α-cristobalite SiO2(101) with 4.9 single silanols per nm², band of the symmetric Si-H stretch of SiH2 bonded to I and O (one mode per cell) at the reacting site before the step O-SiH2I* + H2O → O-SiH2(OH)* + HI (earlier: SiH2I2 binds at O-H and loses I as HI), 1.6 nm² cell by DFT (PBEsol) (remark: not checked against measurements) → out-of-plane IR intensity per cell 4.7 km/mol